DFT results

According to r2SCAN meta-GGA, a Zn atom (neighbours O at 1.96, 2.01, 2.11, 2.15 and 2.30 Å; nearest metal Ga at 2.86 Å; 4.2 Å from the defect) at an O vacancy holding one H (charge 0; as H on metal; the missing O was bonded to 2 Ga and 1 Zn; nearest metals Ga at 1.8 Å, Ga at 1.9 Å, Zn at 3.3 Å, Ga at 3.3 Å and Ga at 3.3 Å) in amorphous Ga-Zn oxide (Ga:Zn = 2:1) (remark: not checked against measurements; a learned potential made the glass; the structure isn't a minimum in HSE06; it may ionize in a larger cell; the isotropic part lacks core polarization; this form is never the stable one in HSE06) has a Fermi contact term a_iso for ⁶⁷Zn of 13.5 MHz, a ⁶⁷Zn hyperfine tensor eigenvalue closest to zero of 13.0 MHz, a principal value of A(⁶⁷Zn) with the second-largest magnitude of 13.3 MHz and a zinc-67 principal hyperfine parameter A of largest magnitude of 14.2 MHz.

According to r2SCAN meta-GGA, a Zn atom (neighbours O at 1.85, 1.93, 1.95 and 2.00 Å; nearest metal Zn at 2.82 Å; 5.89 Å from the defect) at an O vacancy holding one H (charge 0; as H on metal; the missing O was bonded to 1 Ga and 3 Zn; nearest metals Zn at 1.5 Å, Ga at 2.0 Å, Zn at 2.5 Å, Ga at 3.1 Å and Zn at 3.1 Å) in a-In–Ga–Zn–O with cation ratio In:Ga:Zn = 1:3:6 (remark: not checked against measurements; a learned potential made the glass; the isotropic part lacks core polarization; this form is never the stable one in HSE06) has a Fermi contact term a_iso for ⁶⁷Zn of 10.5 MHz, a ⁶⁷Zn hyperfine tensor eigenvalue closest to zero of 9.4 MHz, a principal value of A(⁶⁷Zn) with the second-largest magnitude of 9.8 MHz and a zinc-67 principal hyperfine parameter A of largest magnitude of 12.2 MHz.

According to HSE06 on r2SCAN geometries, a Zn atom (neighbours O at 1.87, 1.92 and 2.00 Å; nearest metal Ga at 2.64 Å; 4.89 Å from the defect) at an O vacancy holding one H (charge 0; as H on metal; the missing O was bonded to 2 Ga and 2 Zn; nearest metals Ga at 1.8 Å, Zn at 1.8 Å, Zn at 2.5 Å, Ga at 2.6 Å and Zn at 3.3 Å) in a-In–Ga–Zn–O with cation ratio In:Ga:Zn = 1:1:4 (remark: not checked against measurements; a learned potential made the glass; it may ionize in a larger cell; the isotropic part lacks core polarization; this form is never the stable one in HSE06) has a Fermi contact term a_iso for ⁶⁷Zn of 113 MHz, a ⁶⁷Zn hyperfine tensor eigenvalue closest to zero of 103 MHz, a principal value of A(⁶⁷Zn) with the second-largest magnitude of 104 MHz and a zinc-67 principal hyperfine parameter A of largest magnitude of 133 MHz.

At the r2SCAN meta-GGA level, the metal with the most spin at an O vacancy holding one H (charge 0; with one electron trapped on metals) in a-Ga-Zn-O (cation ratio Ga:Zn = 1:1) (remark: not checked against measurements; a learned potential made the glass; the isotropic part lacks core polarization; such forms are almost never the stable ones; most sites may ionize in a larger cell; some sites aren't minima in HSE06) shows an average Fermi contact coupling A_iso of ⁶⁷Zn over the 9 sites where that is Zn of 487 MHz, a lowest isotropic hyperfine coupling of zinc-67 over 9 sites where that is Zn of 340 MHz, a max A_iso(⁶⁷Zn) over 9 sites where that is Zn of 721 MHz and a 1σ scatter of the ⁶⁷Zn Fermi contact term A_iso across 9 sites where that is Zn of 145 MHz.